HSE06 run on InMgPTe [Pmn21] finished: cell volume per atom = 29.3 Å³ per atom
r²SCAN run on MoTiGdN4 [C2/m] finished: computed bandgap energy = 0.00 eV
r²SCAN run on FeOBr [Pmmn] finished: formation energy from the elements = -1.24 eV/atom
r²SCAN+rVV10 run on Ta2Te [P4/mmm] finished: formation energy from the elements = -0.25 eV/atom
r²SCAN run on IrGe3BAs4 [P1] finished: cell volume per atom = 18.4 Å³ per atom
r²SCAN+U+rVV10 run on WCl5 [C2/c] finished: highest magnetic moment on any atom = 0.62 Bohr magnetons, magnetic polarization J = 0.08 T, energy of the lowest non-ferromagnetic order relative to the ferromagnetic state = 1 meV per magnetic atom
r²SCAN run on MoMn2FeAs2 [P-4m2] finished: E_AFM − E_FM at the same geometry = -76.8 meV per magnetic atom, shift in FM stabilisation energy relative to antiparallel order for each 1% of volume expansion = 0.17 meV per magnetic atom, relative volume excess of the ferromagnetic state over the antiparallel spin state = 0.07 %, FM/AFM ratio of local magnetic moment magnitudes = 1.01
r²SCAN run on CrMg3N4 [Pnma] finished: formation energy from the elements = -0.85 eV/atom